Computed values

At the DFT (r2SCAN) level, PoO₂ (Fm3̄m, #225) shows a calculated Eg of 1.93 eV.

According to hybrid DFT (HSE06), Y₂(CN₂)₃ (R3̄c, #167) has a calculated min. direct gap of 5.34 eV, a calculated band-gap energy (incl. SOC) of 5.25 eV, a density of 2.77 g/cm3 and an E_hull (compound itself excluded from the hull) of -177 meV per atom.

According to r2SCAN+rVV10, Ca₄GeTe₂ (I4̄2d, #122) has a volume of 28.8 Å3/atom.

At the DFT (r2SCAN) level, Co₂FeN₃ (cobalt iron nitride) (Imm2, #44) shows a maximum magnetic moment on an individual atom of 0.99 μB, a saturation magnetisation μ_0M_s of 0.32 T and a Fermi-level spin polarization magnitude of 23 %.

According to HSE06+D3, chalcopyrite BeSiN₂ has a calculated min. direct gap of 4.88 eV, a density of 3.35 g/cm3 and an E_hull (compound itself excluded from the hull) of -151 meV per atom. Measurements on BeSiN2 (wurtzite, P63mc) find a density of 3.24 g/cm³ (calculated from lattice parameters, X-ray).

According to DFT (r2SCAN), the (112) surface of D023 TiAl3 (I4/mmm) has a surface energy per unit area of 1.68 J/m².

According to HSE06 with spin-orbit coupling, BiAuO₂ (bismuth gold oxide) (Pnma, #62) has an Eg,dir − Eg (HSE06+SOC) of 0.61 eV and a SOC-induced band gap narrowing (HSE06) of 0.27 eV.

According to r2SCAN+rVV10, the (110) surface plane of MgBeI₄ (magnesium beryllium iodide) (I222, #23) has a surface energy per unit area of 0.09 J/m².

According to r2SCAN+rVV10, Th3C4As (I222) has a volume of 19.1 Å3/atom.

According to DFT (r2SCAN), the (210) surface plane of ScHf₂NbC₃N (Pmma, #51) has a surface energy per unit area of 1.64 J/m².

At the DFT (PBEsol) level, the (101) surface of Ir4B3H (I4/mcm) shows a surface energy per unit area of 0.30 J/m².

According to DFT (r2SCAN), TlNb₁₂WO₃₃ (thallium niobium tungsten oxide) (Pmmm, #47) has a compression modulus of 74 GPa.

According to DFT (r2SCAN), HfZrO₂Se₂ (P2₁, #4) has a compression modulus of 137 GPa.

At the DFT (r2SCAN) level, the (010) surface plane of W₂AlGeSi₂ (Aem2, #39) shows a surface energy per unit area of 2.25 J/m².

According to DFT (r2SCAN), BeCO₃ (R3̄c, #167) has a volume of 7.1 Å3/atom.

According to r2SCAN+rVV10, CsPaSb₂ (cesium protactinium antimonide) (P3̄m1, #164) has a compression modulus of 32 GPa.

At the DFT (r2SCAN) level, Ta₃Mo₂Sb₂ (tantalum molybdenum antimonide) (I4/mmm, #139) shows a ΔHf of -0.13 eV/atom.

At the DFT (r2SCAN) level, HgIn₃₂Sn₈S₃₁ (mercury indium tin sulfide) (P1, #1) shows a ΔHf of -0.62 eV/atom.

According to DFT (r2SCAN), the (314̄2) surface plane of K₃B₆O₁₀Br (R3m, #160) has a surface energy per unit area of 0.76 J/m².

At the DFT (r2SCAN) level, the Mn-Au-Al compound Mn₉Au₂Al₅ (P4mm, #99) shows a density of 7.41 g/cm3, an E_hull (compound itself excluded from the hull) of 97 meV per atom, an energy of cohesion of 3.60 eV/atom and a D(EF) of 0.48 per eV per atom.

According to DFT (r2SCAN), the (001) surface plane of Mn₂Si (manganese silicide) (Cmcm, #63) (remark: on (001), with the saddle 0.02 eV below the gas) has a DFT-r2SCAN reaction barrier for NH₃ dissociation starting from the free molecule and clean surface of 0.00 eV.

At the r2SCAN+rVV10 level, CuTe (copper telluride) (P3̄m1, #164) shows a magnetic moment of 0.00 μ_B/atom.

At the DFT (r2SCAN) level, WMoO6 (P21) shows a magnetic moment of 0.00 μ_B/atom.

At the r2SCAN+rVV10 level, the (110) surface of Cu2CdSiS4 (Pmn21) shows a surface energy per unit area of 0.49 J/m².